DFT results

antifluorite Mg2Ge (Fm-3m), Nb substituting for Mg, 1 in 32 by optB88-vdW (remark: doubtful: the moment doesn't fit the electron count, so bands are partly filled on this k-mesh) -> theoretical HOMO-LUMO gap 0.000 eV
Ta2VMoC2 (P3m1), tungsten atom occupying a vanadium lattice site, 1 in 4 by PBEsol -> density of states within about 0.4 eV of the Fermi energy 0.415 states/eV per atom
Li2InAlSe4 (I-42m), neutral aluminum-on-indium antisite, 40-atom cell, from the pure elements by PBEsol -> E_form -0.74 eV
V5RuFe4 (P4/mmm) by PBEsol -> single-crystal elastic constant C13 201.3 GPa, single-crystal elastic constant C33 296.5 GPa, single-crystal elastic constant C44 81.63 GPa, maximum local spin moment 1.125 Bohr magnetons, Poisson's ratio (Hill) 0.367, vL (polycrystal) 6.386 km/s
Ag3O4 (P21/c), (010) surface, 9.2 Å film by LDA -> WF 6.49 eV
Nb5Au2 (I4/mmm), neutral Au vacancy, 35-atom cell, Nb-rich by vdW-DF2 (remark: doubtful: it includes the strain energy of another functional's geometry) -> E_form 0.21 eV
NaBaGaF6 (P312), neutral F interstitial, 27-atom cell, from the pure elements by HSE06 -> E_form 0.58 eV
Mo2Si3C5 (Imm2), (010) slab, 7.6 Å film by LDA -> density of states within about 0.2 eV of the Fermi energy 0.326 states/eV per atom